Calculated properties

GGA-PBEsol gives Y2Ir2Ga in Immm, #71 a lowest Γ-point phonon frequency excluding acoustic modes (imaginary reported as negative) of 85.17 cm⁻¹. PET-OMat-S (machine-learned potential) predicts that ordered Sn0.5Ge0.5 in P3m1, #156 (at 4.5 GPa) has a lowest Γ-point phonon frequency excluding acoustic modes (imaginary reported as negative) of 25.99 cm⁻¹. r²SCAN predicts that Nb4W in I4/m, #87 (-0.75% biaxial strain in the (001) plane) has a lowest Γ-point phonon frequency excluding acoustic modes (imaginary reported as negative) of 146.2 cm⁻¹. rVV10 gives gallium trichloride in P-1, #2 a lowest Γ-point phonon frequency excluding acoustic modes (imaginary reported as negative) of 26.01 cm⁻¹. r²SCAN predicts that ordered ZnSn0.5Si0.5O3 in R3, #146 (+3.6% biaxial strain in the (11-20) plane, other dimensions held) has a lowest Γ-point phonon frequency excluding acoustic modes (imaginary reported as negative) of 77.11 cm⁻¹, an ε∞ (isotropic average) of 4.279 and a long-wavelength refractive index n∞ averaged over polarisation directions of 2.068. r²SCAN gives Ni2AgGa2 in P-3m1 a lowest Γ-point phonon frequency excluding acoustic modes (imaginary reported as negative) of 107.6 cm⁻¹. GGA-PBEsol predicts that TaIr3Al2 in P4/mmm, #123 has a lowest Γ-point phonon frequency excluding acoustic modes (imaginary reported as negative) of 90.97 cm⁻¹, a phonon-limited basal-plane resistivity at room temperature of 5.646 micro-ohm cm, a ρc (phonon-limited, 300 K) of 5.414 micro-ohm cm and an electron mean free path (EMFP) at room temperature of 31.34 nm. MACE-MPA-0 (machine-learned potential) predicts that TiMn2Ga in Fm-3m (on the lattice of WMn2Ga) has a lowest Γ-point phonon frequency excluding acoustic modes (imaginary reported as negative) of 216.5 cm⁻¹. HSE predicts that MgWRh2 in P4/mmm, #123 (+3% biaxial strain in the (100) plane) has a lowest Γ-point phonon frequency excluding acoustic modes (imaginary reported as negative) of 117.2 cm⁻¹. GGA-PBEsol gives ordered RbCd0.5Zn0.5Sb in P-6m2, #187 a lowest Γ-point phonon frequency excluding acoustic modes (imaginary reported as negative) of 31.82 cm⁻¹. GGA-PBEsol gives ordered Mg0.25Cd0.25Zn0.5S in P-42m, #111 (+2% biaxial strain in the (001) plane) a lowest Γ-point phonon frequency excluding acoustic modes (imaginary reported as negative) of 69.34 cm⁻¹. GGA-PBEsol gives Sc2Pd2Zn in Immm, #71 a lowest Γ-point phonon frequency excluding acoustic modes (imaginary reported as negative) of 77.58 cm⁻¹, an electron-phonon coupling strength λ of 0.375 and an electron mean free path (EMFP) at room temperature of 5.344 nm. GGA-PBEsol gives V4NiPd in Cmmm a lowest Γ-point phonon frequency excluding acoustic modes (imaginary reported as negative) of 96.91 cm⁻¹. GGA-PBEsol gives Rb2LiBi in Cmcm, #63 a lowest Γ-point phonon frequency excluding acoustic modes (imaginary reported as negative) of 39.50 cm⁻¹. EAM (force field) predicts that Mo3Cu in P2/m, #10 has a lowest Γ-point phonon frequency excluding acoustic modes (imaginary reported as negative) of 122.9 cm⁻¹. GGA-PBEsol gives Ba4Li3AgSb4 in Imm2, #44 a lowest Γ-point phonon frequency excluding acoustic modes (imaginary reported as negative) of 55.40 cm⁻¹.